Simulation summary

reaction Rh(C2H4)2(Cp)* → Rh(C2H4)2* + (Cp)* on Rh(211) precovered with 7.3 CO per nm², supercell area of 1.78 nm² by harmonic transition-state theory on r2SCAN+rVV10//rev-vdW-DF2 (remark: the same calculation in rev-vdW-DF2 missed its lab check on clean surfaces' barriers; only an estimate, as no saddle converged; the slab's lower magnetic state isn't used; may be too fast, as any rise to the separated fragments isn't counted) → base-10 logarithm of the reaction probability per incident gas molecule at 300 °C, if not blocked by the layer 0.0
reaction MoH2Cp2* → MoH2(Cp)* + (Cp)* on Mo(110) precovered with 10.3 CO per nm², supercell area of 1.75 nm² by harmonic transition-state theory on rev-vdW-DF2 (remark: this method missed its lab check on clean surfaces' barriers; the saddle has no imaginary mode on a rigid slab; any barrier to entering the layer is left out; may be too fast, as any rise to the separated fragments isn't counted) → base-10 logarithm of the reaction probability per incident gas molecule at 300 °C, if not blocked by the layer 0.0